{"compound": "CuGaS2", "space_group": "Pmn21, orthorhombic", "system": "Ga-site Ge, doped with 25% germanium", "method": "PBEsol+D3(BJ)+SOC", "remark": "doubtful", "density of states within about 0.4 eV of the Fermi level [states/eV per atom]": 0.214}
{"compound": "Hf2VC3", "space_group": "P2/m, monoclinic", "system": "Hf-site Sc (site 2 of 3), doped with 25% scandium", "method": "r²SCAN", "lattice constant a [Å]": 5.494, "lattice constant b [Å]": 3.174, "lattice constant c [Å]": 7.786, "mean distance from the doped site to its 6 nearest neighbours [Å]": 2.350, "change in volume per atom [%]": -0.056}